First-principles data

Compound & Symmetry & Case & Method & Remark & Result \\
\hline
YPd₆Cu₆ & C2/m & Au(Pd) defect (site 3 of 3), 1 of 12 replaced & DFT (r2SCAN) & - & lattice constant a 9.880 Å; lattice constant b 8.772 Å; lattice constant c 4.962 Å; mean distance from the doped site to its 14 nearest neighbours 2.870 Å; change in volume per atom 0.712 % \\
InGaO₃ II & - & Al(In) defect, 1 of 8 replaced & DFT (r2SCAN) & - & lattice constant a 3.293 Å; lattice constant c 11.97 Å; mean distance from the doped site to its 6 nearest neighbours 1.988 Å; change in volume per atom -2.274 % \\
Pb2Sn3HgTe6 & P-1 & - & DFT (r2SCAN) & - & lattice constant a 4.516 Å; lattice constant b 8.927 Å; lattice constant c 10.18 Å \\
PtTe & R3̄m & Sn(Pt) defect, 12.5% Sn substitution & r2SCAN+D3(BJ) & - & lattice constant a 4.015 Å; lattice constant c 20.01 Å; mean distance from the doped site to its 6 nearest neighbours 2.804 Å; change in volume per atom 2.149 % \\
Sr2HfPt4Ge3 & C222 & Co substituting for Pt (site 1 of 3), 1 in 12 & DFT (r2SCAN) & - & lattice constant a 6.066 Å; lattice constant b 6.007 Å; lattice constant c 10.99 Å; mean distance from the doped site to its 4 nearest neighbours 2.418 Å; change in volume per atom -1.305 % \\
Nb₅V & C2/m & Ta(Nb) defect (site 3 of 3), 1 of 20 replaced & DFT (PBEsol) & - & lattice constant a 4.592 Å; lattice constant b 13.60 Å; lattice constant c 3.231 Å; mean distance from the doped site to its 14 nearest neighbours 2.990 Å; change in volume per atom 0.075 % \\
Ge₆SSeTe₄ & P1 & As(Se) defect, 1 of 4 replaced & DFT (PBEsol) & - & lattice constant a 4.040 Å; lattice constant b 7.033 Å; lattice constant c 11.02 Å; mean distance from the doped site to its 6 nearest neighbours 2.725 Å; change in volume per atom -0.950 % \\
FeGaGe & Fddd & - & DFT (PBEsol) & - & lattice constant a 4.729 Å; lattice constant b 8.543 Å; lattice constant c 16.37 Å \\
SnHf₂MoS₈ & C2/m & - & DFT (r2SCAN) & - & lattice constant a 12.12 Å; lattice constant b 7.268 Å; lattice constant c 7.366 Å \\
Ga₆PAs₅ & Pmm2 & Sn(Ga) defect (site 1 of 4), 1 of 24 replaced & DFT (r2SCAN) & - & lattice constant a 3.994 Å; lattice constant b 12.07 Å; lattice constant c 5.654 Å; mean distance from the doped site to its 4 nearest neighbours 2.611 Å; change in volume per atom 1.813 % \\
SrRh₂SiGe & I4mm & - & DFT (r2SCAN) & - & lattice constant a 4.151 Å; lattice constant c 10.75 Å \\
Ta3B4 & Immm & W substituting for Ta (7-fold site), 1 in 15 & DFT (r2SCAN) & - & lattice constant a 3.131 Å; lattice constant b 3.277 Å; lattice constant c 13.99 Å; mean distance from the doped site to its 7 nearest neighbours 2.382 Å; change in volume per atom -0.524 % \\
Pt2Si & P31m & Sb substituting for Pt (11-fold site), 1 in 18 & DFT (PBEsol) & - & lattice constant a 6.492 Å; lattice constant c 3.655 Å; mean distance from the doped site to its 11 nearest neighbours 2.935 Å; change in volume per atom 2.671 % \\
LiAlMo₂O₈ & P1̄ & Ta(Mo) defect (site 1 of 2), 1 of 8 replaced & hybrid DFT (HSE06) & - & lattice constant a 6.642 Å; lattice constant b 7.122 Å; lattice constant c 6.985 Å; mean distance from the doped site to its 4 nearest neighbours 1.881 Å; change in volume per atom -1.867 % \\
A15 Ta₃Sn & - & Co(Sn) defect, 25% Co substitution & DFT (r2SCAN) & - & lattice constant a 5.239 Å; mean distance from the doped site to its 12 nearest neighbours 2.870 Å; change in volume per atom -3.146 % \\
Ni₆Au₂Cu₂In₅ & P3m1 & - & DFT (r2SCAN) & - & lattice constant a 4.210 Å; lattice constant c 15.70 Å \\
Ti₄Pt₄Ge₃Si & R3m & Ag(Pt) defect (site 4 of 4), 1 of 12 replaced & DFT (r2SCAN) & - & lattice constant a 4.196 Å; lattice constant c 41.18 Å; mean distance from the doped site to its 8 nearest neighbours 2.604 Å; change in volume per atom 0.507 % \\
α-NbPt₃ & - & Au(Pt) defect (site 2 of 2), 1 of 24 replaced & DFT (r2SCAN) & - & lattice constant a 4.613 Å; lattice constant b 5.559 Å; lattice constant c 4.902 Å; mean distance from the doped site to its 12 nearest neighbours 2.836 Å; change in volume per atom 0.453 % \\
AgCuAl₃ & I4mm & - & DFT (r2SCAN) & - & lattice constant a 2.794 Å; lattice constant c 19.34 Å; density 5.550 g/cm³; mean distance to the nearest neighbour 2.675 Å; shortest distance between two atoms 2.585 Å \\
Fr3MnO4 & Imm2 & - & DFT (r2SCAN) & - & lattice constant a 6.441 Å; lattice constant b 8.995 Å; lattice constant c 6.876 Å \\
Ta₄AlGe & P4/mcc & Ti(Ta) defect, 1 of 16 replaced & DFT (r2SCAN) & - & lattice constant a 6.273 Å; lattice constant c 5.143 Å; mean distance from the doped site to its 15 nearest neighbours 3.063 Å; change in volume per atom -0.185 % \\
Ru₃Sn₇ & Im3̄m & Cu(Sn) defect (7-fold site), 1 of 28 replaced & DFT (r2SCAN) & - & lattice constant a 9.374 Å; mean distance from the doped site to its 7 nearest neighbours 2.782 Å; change in volume per atom -0.970 % \\
C14 HfMn2 & P63/mmc & Ti substituting for Hf, 1 in 12 & DFT (r2SCAN) & doubtful & lattice constant a 5.106 Å; lattice constant c 8.282 Å; mean distance from the doped site to its 16 nearest neighbours 3.007 Å; change in volume per atom 9.481 % \\
MoNiCuAl & P4mm & Ag(Cu) defect, 25% Ag substitution & DFT (PBEsol) & - & lattice constant a 2.724 Å; lattice constant c 6.989 Å; mean distance from the doped site to its 12 nearest neighbours 2.724 Å; change in volume per atom 3.103 % \\
MgScRhIn₃ & Pmma & - & DFT (r2SCAN) & - & lattice constant a 8.782 Å; lattice constant b 3.791 Å; lattice constant c 7.415 Å \\
Y₆RuI₁₀ & P1̄ & - & hybrid DFT (HSE06) & - & lattice constant a 7.728 Å; lattice constant b 9.632 Å; lattice constant c 9.720 Å \\
Ag₄Zn₈Ga & Pmm2 & Cd(Ag) defect (site 3 of 4), 25% Cd substitution & DFT (r2SCAN) & - & lattice constant a 2.841 Å; lattice constant b 4.355 Å; lattice constant c 16.98 Å; mean distance from the doped site to its 12 nearest neighbours 2.846 Å; change in volume per atom 2.344 % \\
KAuBr₃ & - & (100)-oriented slab, film thickness ~11 Å, plane indexed on the ordered lattice & DFT (PBEsol) & - & lattice constant a 7.225 Å; lattice constant b 8.054 Å; mean distance to the nearest neighbour 2.630 Å; height between the outermost atoms 10.55 Å \\
W2VReS8 & Pmm2 & Br substituting for S (site 4 of 4), 1 in 16 & r2SCAN+D3(BJ) & - & lattice constant a 3.157 Å; lattice constant b 12.41 Å; lattice constant c 5.479 Å; mean distance from the doped site to its 3 nearest neighbours 2.586 Å; change in volume per atom 1.837 % \\
MgZnSe₂ & Pmn2₁ & Al(Zn) defect, 25% Al substitution & DFT (r2SCAN) & - & lattice constant a 4.242 Å; lattice constant b 8.197 Å; lattice constant c 5.729 Å; mean distance from the doped site to its 4 nearest neighbours 2.454 Å; change in volume per atom 1.760 % \\
MgTi₄N₅ & Immm & - & DFT (r2SCAN) & - & lattice constant a 3.001 Å; lattice constant b 4.225 Å; lattice constant c 15.02 Å \\
HfSnPtS₆ & P3m1 & Pb(Sn) defect, 1 of 4 replaced & HSE06+D3 & - & lattice constant a 3.601 Å; lattice constant c 17.33 Å; mean distance from the doped site to its 6 nearest neighbours 2.610 Å; change in volume per atom 0.296 % \\